First-principles data

crystal, symmetry, system, functional, volume per atom [A^3/atom]
orthorhombic Zn2SrSi2N, "Fmmm, No. 69", -, PET-OMat-S (machine-learned potential), 18
α-oxygen (O), -, at p = 4.5 GPa, BLYP+D3, 13
hexagonal Ni2La2GeP, "P-6m2, No. 187", -, LDA, 19
tetragonal MgSe, "P4/nmm, No. 129", -, HSE06+D3, 24